Simulation summary

crystal, symmetry, system, functional, remark, result, experimental value
fluorite AuAl2(110) with one adsorbed H atom per cell, -, 153 Å² surface cell, PBEsol + Boltzmann transport, the same calculation in r2SCAN missed its lab check on pure metals; the bare face reconstructs in this cell, "diffuseness 1 - p of electron scattering (share of drift momentum lost, 0 if specular) 0.392; added resistivity times thickness per surface of a thick film (averaged over current directions) 6.89 μΩ cm nm; added resistivity times thickness per surface of a thick film (current along [1-10]) 5.22 μΩ cm nm; added resistivity times thickness per surface of a thick film (current along [001]) 8.50 μΩ cm nm; diffuse-scattering cross-section per defect 15.9 Å²; rise in resistivity times thickness over the clean surface's, scaled to one defect per nm² 2.79 μΩ cm nm", -
gaseous HfCp2(OMe)⁻, -, "singlet, anion of: bis(cyclopentadienyl)(methoxo)hafnium", ωB97X-D3(BJ), more diffuse functions might bind the anion more; the ion is at best metastable, Hirshfeld charge on the Hf atom 0.30 e; least positive Hirshfeld charge on one cyclopentadienyl ligand -0.49 e; most positive Hirshfeld charge on one cyclopentadienyl ligand -0.47 e; Hirshfeld charge on the methoxo ligand -0.35 e, -
gaseous MoH2Cl4⁻, -, "doublet, rearranged, anion of: tetrachlorodihydridomolybdenum", ωB97X-D3(BJ), -, shortest Mo-H distance 1.827 Å; shortest Mo-Cl distance 2.312 Å, -
amorphous Al2O3 substrate (OH coverage 7.2 nm⁻²) on which Mo(C6H6)2 has reacted to give surface-bound Mo(C6H6) and free C6H6, -, "reaction Mo(C6H6)* + H2 → Mo(H2)* + C6H6 (with the co-reactant's H-H bond parted), simulation cell cross-section 1.11 nm²", rev-vdW-DF2//r2SCAN+rVV10, not checked against measurements; its electronic state is in doubt; one patch of a glass that a learned potential made; the adsorbed product is no minimum; the precursor's own reaction is doubtful; the slab has a lower form, reaction energy (from the separated reactants to the adsorbed products) 1.00 eV; desorption energy of the gaseous product 0.63 eV, -
clean Si(001)-(2×1) surface, -, "band of the P-H stretch of PH2 bonded to Ge (one mode per cell) at the reacting site after the step PH3(g) → PH2* + H* (at the two atoms of one dimer (bare Ge and bare Ge)), supercell cross-section 2.4 nm²", r2SCAN+rVV10, "not checked against measurements; this method's intensities are noisy on Si and Ge, and weak ones by twofold or more; the product may have lower forms", "infrared intensity (per cell, field normal to the surface) 0.0 km/mol", -
(0001)-oriented hexagonal Ru surface, "P63/mmc, #194", -, rev-vdW-DF2, not checked against measurements, work function 5.26 eV, "Ru (hcp, P63/mmc): work function = 5.4 eV (single crystal, (0001) face)"
a free-standing (001) film of 6 cation layers cut from brookite (Pbca) TiO2, -, "indexed on a 9.2 × 5.4 × 5.1 Å cell, with 5 HF taken up on each face per 50 Å² cell", r2SCAN+rVV10, not checked against measurements; some molecules are loosely bound and turn easily; sensitive to the arrangement of H; the k-mesh can miss a band edge, "electron affinity (from the bulk band edge, mean of both faces) 4.98 eV", -
MoCpN adsorbed on Mo/N-terminated β-Mo2N(001), -, -, r2SCAN+rVV10//rev-vdW-DF2, the same calculation in rev-vdW-DF2 missed its lab check, "formation energy (against Mo(s), CH4(g), NH3(g) and H2(g)) 5.23 eV", -